First-principles data

PtNi3Si4 (platinum nickel silicide) (Pm, #6) was studied in PET-OMat-S (machine-learned potential), where its formation energy from the elements equals -0.52 eV atom⁻¹.
Within PW91, YScAlN3 (C2/c) (remark: doubtful: it includes the strain energy of another functional's geometry) is found to have a formation energy from the elements of -1.72 eV atom⁻¹.
the Ru-Mo compound Ru5Mo3 (R32, #155) was studied in PET-OMat-S (machine-learned potential), where its formation energy from the elements equals 0.13 eV atom⁻¹.
Within DFT (LDA), Ta2MoCd (Fm-3m) is found to have a formation energy from the elements of 0.27 eV atom⁻¹.
Zn4P3 (zinc phosphide) (R-3m, #166) was studied in r²SCAN+rVV10 (remark: doubtful: it includes the strain energy of another functional's geometry), where its formation energy from the elements equals 0.11 eV atom⁻¹.
Within PBE+D3(BJ), InBiSe2Te (R3m, #160) is found to have a formation energy from the elements of -0.35 eV atom⁻¹.
Within DFT-PBE, AlGaP2 (aluminum gallium phosphide) (Ima2, #46) is found to have a formation energy from the elements of -0.53 eV atom⁻¹.
Bi4Ge (I4/mmm) was studied in MACE-MPA-0 (machine-learned potential), where its formation energy from the elements equals 0.16 eV atom⁻¹.
Within WC, barium cobalt tantalate (P-3m1, #164) (remark: doubtful: it includes the strain energy of another functional's geometry) is found to have a formation energy from the elements of -2.96 eV atom⁻¹.
YReRu2Si2 (Cmmm) was studied in SevenNet-0 (machine-learned potential), where its formation energy from the elements equals -0.57 eV atom⁻¹.
the Th-Al compound Th3Al2 (P4/mbm, #127) was studied in DFT-PBEsol, where its formation energy from the elements equals -0.21 eV atom⁻¹.
tungsten triselenide (P4/ncc, #130) was studied in DFT-PBE, where its formation energy from the elements equals -0.04 eV atom⁻¹.
Within DFT-PBE, the Fe-Co-Pt-Ni compound Fe2Co2PtNi (P4mm, #99) is found to have a formation energy from the elements of -0.06 eV atom⁻¹.
Co2NCl (P3m1, #156) was studied in AM05, where its formation energy from the elements equals -0.07 eV atom⁻¹.
AlB5N4P2 (Cm) was studied in DFT (LDA) (remark: doubtful: it includes the strain energy of another functional's geometry), where its formation energy from the elements equals -0.61 eV atom⁻¹.
Within DFT (LDA), PtTe (platinum telluride) (P6_3/mmc, #194) is found to have a formation energy from the elements of -0.13 eV atom⁻¹.
Within DFT-PBE, La3Ni5Ge (Imma) is found to have a formation energy from the elements of -0.39 eV atom⁻¹.
LiMn2Ge3O9 (P-1) was studied in PBE+U, where its formation energy from the elements equals -2.12 eV atom⁻¹.
BiCuNF (P3m1, #156) was studied in PET-MAD-S 1.6 (machine-learned potential) (remark: doubtful: it includes the strain energy of another functional's geometry), where its formation energy from the elements equals -0.23 eV atom⁻¹.
the Ru-Fe-V compound Ru2FeV (Fm-3m, #225) was studied in revPBE (remark: doubtful: it includes the strain energy of another functional's geometry), where its formation energy from the elements equals -0.10 eV atom⁻¹.
Within DFT-PBE, RbKAu6S4 (Cm) is found to have a formation energy from the elements of -0.33 eV atom⁻¹.
Within DFT-PBE, GeSiO4 (Cmmm, #65) (remark: doubtful: it includes the strain energy of another functional's geometry) is found to have a formation energy from the elements of -2.06 eV atom⁻¹.
Within DFT-r2SCAN, HfNb2TiO8 (hafnium niobium titanium oxide) (Pm, #6) is found to have a formation energy from the elements of -3.19 eV atom⁻¹.
ZrHf2Nb2N5 (Imm2) was studied in DFT (LDA) (remark: doubtful: it includes the strain energy of another functional's geometry), where its formation energy from the elements equals -1.86 eV atom⁻¹.